First-principles data

Formula  Symmetry  experimental value  Method  Result
B8 BaO  -  BaO (phase not stated): electron mass 0.86 m_e (500 to 700 K, polaron, Hall mobility)  r²SCAN  density-of-states mass of the electrons 0.58 mₑ; electron mass in the lightest direction 0.38 mₑ; electron mass in the heaviest direction 0.69 mₑ; electrons' distance to the next band at their edge 1.81 eV; density-of-states mass of the holes 2.58 mₑ; hole mass in the lightest direction 1.60 mₑ
AgK2AsCl6  Fm-3m, No. 225  -  r²SCAN  density-of-states mass of the electrons 0.875 mₑ; electron mass in the lightest direction 0.351 mₑ; electron mass in the heaviest direction 0.351 mₑ; electrons' distance to the next band at their edge 2.31 eV; density-of-states mass of the holes 1.156 mₑ; hole mass in the lightest direction 0.432 mₑ
Au2ZnSiSe4  I-4, No. 82  -  r2SCAN+rVV10  density-of-states mass of the electrons 0.06 mₑ; electron mass in the lightest direction 0.06 mₑ; electron mass in the heaviest direction 0.07 mₑ; electrons' distance to the next band at their edge 2.02 eV; density-of-states mass of the holes 1.37 mₑ; hole mass in the lightest direction 0.52 mₑ
Mn2KAsS  I4mm, No. 107  -  r²SCAN  density-of-states mass of the electrons 2.19 mₑ; electron mass in the lightest direction 1.28 mₑ; electron mass in the heaviest direction 1.61 mₑ; electrons' distance to the next band at their edge 0.23 eV; density-of-states mass of the holes 1.66 mₑ; hole mass in the lightest direction 0.32 mₑ
Dion–Jacobson Nb3Ca2RbO10  -  -  r²SCAN  density-of-states mass of the electrons 0.91 mₑ; electron mass in the lightest direction 0.31 mₑ; electrons' distance to the next band at their edge 0.11 eV; density-of-states mass of the holes 9.28 mₑ; hole mass in the lightest direction 2.33 mₑ; holes' distance to the next band at their edge 0.00 eV
CaMgGe2O6  R3  -  r²SCAN  density-of-states mass of the electrons 0.38 mₑ; electron mass in the lightest direction 0.35 mₑ; electron mass in the heaviest direction 0.46 mₑ; electrons' distance to the next band at their edge 3.01 eV; density-of-states mass of the holes 16.74 mₑ; hole mass in the lightest direction 4.25 mₑ
lanthanum iron nitride LaFeN2  I-42d, No. 122  -  r2SCAN+rVV10  density-of-states mass of the electrons 5.08 mₑ; electron mass in the lightest direction 1.69 mₑ; electron mass in the heaviest direction 6.05 mₑ; electrons' distance to the next band at their edge 0.59 eV; density-of-states mass of the holes 2.02 mₑ; hole mass in the lightest direction 1.32 mₑ
Ga2LiSbO6  R3, No. 146  -  r²SCAN  density-of-states mass of the electrons 0.33 mₑ; electron mass in the lightest direction 0.33 mₑ; electron mass in the heaviest direction 0.33 mₑ; electrons' distance to the next band at their edge 4.04 eV; density-of-states mass of the holes 9.02 mₑ; hole mass in the lightest direction 2.54 mₑ
lithium arsenide LiAs  P21/c, No. 14  -  r²SCAN  density-of-states mass of the electrons 0.98 mₑ; electron mass in the lightest direction 0.41 mₑ; electron mass in the heaviest direction 1.31 mₑ; electrons' distance to the next band at their edge 0.81 eV; density-of-states mass of the holes 1.30 mₑ; hole mass in the lightest direction 0.34 mₑ
Mn3GeS4  Pm-3m, No. 221  -  r²SCAN  density-of-states mass of the electrons 0.68 mₑ; electron mass in the lightest direction 0.21 mₑ; electron mass in the heaviest direction 0.21 mₑ; electrons' distance to the next band at their edge 0.01 eV; density-of-states mass of the holes 0.08 mₑ; hole mass in the lightest direction 0.09 mₑ
Be2SiS4  I-4, No. 82  -  r²SCAN  density-of-states mass of the electrons 0.44 mₑ; electron mass in the lightest direction 0.31 mₑ; electron mass in the heaviest direction 0.93 mₑ; electrons' distance to the next band at their edge 1.00 eV; density-of-states mass of the holes 6.37 mₑ; hole mass in the lightest direction 0.90 mₑ
aluminum tantalum oxide AlTaO4  P2/c, No. 13  -  r²SCAN  density-of-states mass of the electrons 2.14 mₑ; electron mass in the lightest direction 0.85 mₑ; electron mass in the heaviest direction 2.21 mₑ; electrons' distance to the next band at their edge 0.20 eV; density-of-states mass of the holes 4.20 mₑ; hole mass in the lightest direction 1.39 mₑ
indium gallium sulfide InGaS3  P-3m1, No. 164  -  r2SCAN+rVV10  density-of-states mass of the electrons 0.24 mₑ; electron mass in the lightest direction 0.20 mₑ; electron mass in the heaviest direction 0.41 mₑ; electrons' distance to the next band at their edge 0.41 eV; density-of-states mass of the holes 5.65 mₑ; hole mass in the lightest direction 1.17 mₑ
AlZn2PS2  Imm2, No. 44  -  r2SCAN+rVV10  density-of-states mass of the electrons 0.68 mₑ; electron mass in the lightest direction 0.35 mₑ; electron mass in the heaviest direction 0.48 mₑ; electrons' distance to the next band at their edge 0.89 eV; density-of-states mass of the holes 1.15 mₑ; hole mass in the lightest direction 0.25 mₑ
Ag4BrCl3  Pm-3m, No. 221  -  r²SCAN  density-of-states mass of the electrons 0.272 mₑ; electron mass in the lightest direction 0.275 mₑ; electron mass in the heaviest direction 0.275 mₑ; electrons' distance to the next band at their edge 1.30 eV; density-of-states mass of the holes 1.719 mₑ; hole mass in the lightest direction 0.778 mₑ
ilmenite-type MgGeO3  R-3  -  r²SCAN  density-of-states mass of the electrons 0.36 mₑ; electron mass in the lightest direction 0.35 mₑ; electron mass in the heaviest direction 0.40 mₑ; electrons' distance to the next band at their edge 3.01 eV; density-of-states mass of the holes 10.88 mₑ; hole mass in the lightest direction 2.94 mₑ
CaMnCdP2  P21/m  -  r2SCAN+rVV10  density-of-states mass of the electrons 2.25 mₑ; electron mass in the lightest direction 0.44 mₑ; electron mass in the heaviest direction 2.55 mₑ; electrons' distance to the next band at their edge 0.02 eV; density-of-states mass of the holes 0.73 mₑ; hole mass in the lightest direction 0.20 mₑ
thallium mercury sulfide Tl2HgS2  Pbam, No. 55  -  r2SCAN+rVV10  density-of-states mass of the electrons 0.37 mₑ; electron mass in the lightest direction 0.20 mₑ; electron mass in the heaviest direction 1.07 mₑ; electrons' distance to the next band at their edge 0.21 eV; density-of-states mass of the holes 2.33 mₑ; hole mass in the lightest direction 1.00 mₑ
rubidium mercury gold selenide RbHgAuSe2  Cmme, No. 67  -  r2SCAN+rVV10  density-of-states mass of the electrons 0.50 mₑ; electron mass in the lightest direction 0.21 mₑ; electron mass in the heaviest direction 0.84 mₑ; electrons' distance to the next band at their edge 0.48 eV; density-of-states mass of the holes 1.12 mₑ; hole mass in the lightest direction 0.42 mₑ
cassiterite (SnO2)  -  electron mass 0.3 m_e (density-of-states)  r2SCAN+rVV10  density-of-states mass of the electrons 0.22 mₑ; electron mass in the lightest direction 0.20 mₑ; electron mass in the heaviest direction 0.24 mₑ; density-of-states mass of the holes 1.50 mₑ; hole mass in the lightest direction 1.44 mₑ; hole mass in the heaviest direction 1.90 mₑ
AgAlS2  R3m  -  r2SCAN+rVV10  density-of-states mass of the electrons 0.62 mₑ; electron mass in the lightest direction 0.24 mₑ; electron mass in the heaviest direction 0.40 mₑ; electrons' distance to the next band at their edge 3.18 eV; density-of-states mass of the holes 3.26 mₑ; hole mass in the lightest direction 0.59 mₑ
zinc indium sulfide ZnIn2S4  P21/m, No. 11  -  r2SCAN+rVV10  density-of-states mass of the electrons 0.20 mₑ; electron mass in the lightest direction 0.19 mₑ; electron mass in the heaviest direction 0.22 mₑ; electrons' distance to the next band at their edge 0.56 eV; density-of-states mass of the holes 2.63 mₑ; hole mass in the lightest direction 0.39 mₑ
potassium copper aluminum telluride KCuAl2Te4  Ama2, No. 40  -  r2SCAN+rVV10  density-of-states mass of the electrons 0.90 mₑ; electron mass in the lightest direction 0.50 mₑ; electron mass in the heaviest direction 1.59 mₑ; electrons' distance to the next band at their edge 0.94 eV; density-of-states mass of the holes 1.24 mₑ; hole mass in the lightest direction 0.19 mₑ
ZnTl2GeO4  I-4, No. 82  -  r²SCAN  density-of-states mass of the electrons 2.49 mₑ; electron mass in the lightest direction 0.64 mₑ; electron mass in the heaviest direction 1.39 mₑ; electrons' distance to the next band at their edge 1.25 eV; density-of-states mass of the holes 2.31 mₑ; hole mass in the lightest direction 1.82 mₑ